DFT results

## hexagonal Ag$_{3}$Au$_{3}$In [P6$_{3}$/m], (0001) surface
the study of adsorption in HSE06 (starting from r²SCAN's structures) results
hydrogen adsorption energy calculated with the HSE06 hybrid functional: 0.12 eV
chlorine adsorption energy calculated with the HSE06 hybrid functional: -0.40 eV
ΔΔE_ads(H − Cl) from HSE06 hybrid DFT: 0.52 eV

## LaPd2P2 [I4/mmm], (103) surface
the study of adsorption in HSE06 (starting from r²SCAN's structures) results
hydrogen adsorption energy calculated with the HSE06 hybrid functional: -0.264 eV
CO adsorption energy (HSE06): -0.47 eV
difference in adsorption energy (H minus CO) at the HSE06 level: 0.21 eV

## Ta2WRe [Fm-3m], (110) surface
the study of adsorption in HSE06 (starting from r²SCAN's structures) results
hydrogen adsorption energy calculated with the HSE06 hybrid functional: -1.187 eV

## monoclinic Sm$_{2}$C$_{2}$Te [C2/c], (100) surface, slab: large
the study of adsorption in HSE06 (starting from r²SCAN's structures) results
hydrogen adsorption energy calculated with the HSE06 hybrid functional: -0.13 eV

## orthorhombic K$_{2}$CuP [Cmcm], (110) surface, slab: large
the study of adsorption in HSE06 (starting from r²SCAN's structures) results
remark: at this coverage
hydrogen adsorption energy calculated with the HSE06 hybrid functional: -0.02 eV

## orthorhombic La$_{5}$Ni$_{2}$Al$_{3}$ [Cmcm], (110) surface
the study of adsorption in HSE06 (starting from r²SCAN's structures) results
hydrogen adsorption energy calculated with the HSE06 hybrid functional: -0.828 eV
CO adsorption energy (HSE06): -2.98 eV
difference in adsorption energy (H minus CO) at the HSE06 level: 2.15 eV

## rhombohedral Zr$_{2}$PSe$_{2}$ [R$\bar{3}$m], (0001) surface
the study of adsorption in HSE06 (starting from r²SCAN's structures) results
hydrogen adsorption energy calculated with the HSE06 hybrid functional: 0.90 eV

## orthorhombic Ti$_{4}$SiC$_{2}$ [Cmcm], (130) surface
the study of adsorption in HSE06 (starting from r²SCAN's structures) results
hydrogen adsorption energy calculated with the HSE06 hybrid functional: -1.39 eV

## stannite Cu$_{2}$HgGeTe$_{4}$ [I$\bar{4}$2m], (102) surface
the study of adsorption in HSE06 (starting from r²SCAN's structures) results
remark: at this coverage
hydrogen adsorption energy calculated with the HSE06 hybrid functional: -0.18 eV

## tetragonal CsAgSn$_{3}$ [I4mm], (001) surface
the study of adsorption in HSE06 (starting from r²SCAN+rVV10's structures) results
hydrogen adsorption energy calculated with the HSE06 hybrid functional: 0.09 eV

## orthorhombic LiIn(CN$_{2}$)$_{2}$ [Pbcn], (001) surface
the study of adsorption in HSE06 (starting from r²SCAN's structures) results
hydrogen adsorption energy calculated with the HSE06 hybrid functional: 0.56 eV

## trigonal Y$_{9}$In$_{3}$N$_{2}$ [P$\bar{3}$m1], (0001) surface
the study of adsorption in HSE06 (starting from r²SCAN's structures) results
hydrogen adsorption energy calculated with the HSE06 hybrid functional: -1.35 eV
nitrogen adsorption energy calculated with the HSE06 hybrid functional: -2.91 eV
ΔΔE_ads(H − N) from HSE06 hybrid DFT: 1.57 eV

## tetragonal ErRhP [I4$_{1}$md], (112) surface
the study of adsorption in HSE06 (starting from r²SCAN's structures) results
hydrogen adsorption energy calculated with the HSE06 hybrid functional: -0.67 eV
CO adsorption energy (HSE06): -1.748 eV
difference in adsorption energy (H minus CO) at the HSE06 level: 1.08 eV

## cubic TiW$_{3}$ [Fm$\bar{3}$m], (110) surface
the study of adsorption in HSE06 (starting from r²SCAN's structures) results
hydrogen adsorption energy calculated with the HSE06 hybrid functional: -1.17 eV

## tetragonal BaInAlTe$_{4}$ [P4/nbm], (001) surface, slab: large
the study of adsorption in HSE06 (starting from r²SCAN's structures) results
hydrogen adsorption energy calculated with the HSE06 hybrid functional: 0.08 eV

## orthorhombic W$_{3}$NiB$_{3}$ [Cmcm], (113) surface
the study of adsorption in HSE06 (starting from r²SCAN's structures) results
hydrogen adsorption energy calculated with the HSE06 hybrid functional: -0.925 eV

## orthorhombic ZrPtSi [Pnma], (210) surface
the study of adsorption in HSE06 (starting from r²SCAN's structures) results
hydrogen adsorption energy calculated with the HSE06 hybrid functional: -0.504 eV

## monoclinic LaYO$_{2}$(O$_{2}$) [Cm], (010) surface
the study of adsorption in HSE06 (starting from r²SCAN's structures) results
hydrogen adsorption energy calculated with the HSE06 hybrid functional: -1.06 eV

## Zr3S4 [C2/m], (001) surface
the study of adsorption in HSE06 (starting from r²SCAN's structures) results
hydrogen adsorption energy calculated with the HSE06 hybrid functional: 0.38 eV

## α-niobium subcarbide [Pnma], (011) surface
the study of adsorption in HSE06 (starting from r²SCAN's structures) results
hydrogen adsorption energy calculated with the HSE06 hybrid functional: -1.334 eV

## tetragonal Nb$_{2}$Au$_{3}$ [I4/mmm], (001) surface
the study of adsorption in HSE06 (starting from r²SCAN's structures) results
hydrogen adsorption energy calculated with the HSE06 hybrid functional: -0.70 eV
nitrogen adsorption energy calculated with the HSE06 hybrid functional: -1.27 eV
ΔΔE_ads(H − N) from HSE06 hybrid DFT: 0.57 eV

## Ba3Au4Ge4 [Immm], (114) surface
the study of adsorption in HSE06 (starting from r²SCAN's structures) results
hydrogen adsorption energy calculated with the HSE06 hybrid functional: -0.16 eV
nitrogen adsorption energy calculated with the HSE06 hybrid functional: 0.38 eV
ΔΔE_ads(H − N) from HSE06 hybrid DFT: -0.54 eV

## tetragonal YNi$_{4}$In$_{6}$ [I$\bar{4}$2m], (110) surface
the study of adsorption in HSE06 (starting from r²SCAN's structures) results
hydrogen adsorption energy calculated with the HSE06 hybrid functional: -0.82 eV
CO adsorption energy (HSE06): -2.132 eV
difference in adsorption energy (H minus CO) at the HSE06 level: 1.32 eV

## monoclinic BaZnB$_{2}$O$_{5}$ [C2], (001) surface
the study of adsorption in HSE06 (starting from r²SCAN's structures) results
hydrogen adsorption energy calculated with the HSE06 hybrid functional: 1.53 eV

## cubic Zr$_{4}$Ir$_{2}$N [Fd$\bar{3}$m], (111) surface
the study of adsorption in HSE06 (starting from r²SCAN's structures) results
hydrogen adsorption energy calculated with the HSE06 hybrid functional: -1.193 eV

## Ir2ZnB2(103) [I4/mmm]
the study of adsorption in HSE06 (starting from r²SCAN's structures) results
hydrogen adsorption energy calculated with the HSE06 hybrid functional: -0.51 eV
sulfur adsorption energy calculated with the HSE06 hybrid functional: -1.495 eV
ΔΔE_ads(H − S) from HSE06 hybrid DFT: 0.98 eV

## tetragonal PbZrO$_{4}$ [I4$_{1}$/a], (001) surface
the study of adsorption in HSE06 (starting from r²SCAN's structures) results
hydrogen adsorption energy calculated with the HSE06 hybrid functional: -1.54 eV

## rhombohedral Hf$_{2}$Zn$_{3}$Al [R$\bar{3}$m], (0001) surface
the study of adsorption in HSE06 (starting from r²SCAN's structures) results
hydrogen adsorption energy calculated with the HSE06 hybrid functional: -0.78 eV

## Hf5Ge2Sb2 [Cmce], (100) surface
the study of adsorption in HSE06 (starting from r²SCAN's structures) results
hydrogen adsorption energy calculated with the HSE06 hybrid functional: -0.865 eV

## hexagonal Sc$_{3}$CuAl$_{3}$Si$_{2}$ [P$\bar{6}$2m], (11$\bar{2}$1) surface
the study of adsorption in HSE06 (starting from r²SCAN's structures) results
remark: on one of two sides that nearly tie
hydrogen adsorption energy calculated with the HSE06 hybrid functional: -0.71 eV
difference in adsorption energy (H minus CH$_{3}$) at the HSE06 level: -0.57 eV

## half-Heusler NbRuSb [F-43m], (110) surface
the study of adsorption in HSE06 (starting from r²SCAN+rVV10's structures) results
remark: at this coverage
hydrogen adsorption energy calculated with the HSE06 hybrid functional: -0.79 eV

## tetragonal ordered AlAs$_{0.5}$P$_{0.5}$ [P$\bar{4}$m2], (112) surface
the study of adsorption in HSE06 (starting from r²SCAN's structures) results
remark: at this coverage
hydrogen adsorption energy calculated with the HSE06 hybrid functional: 0.48 eV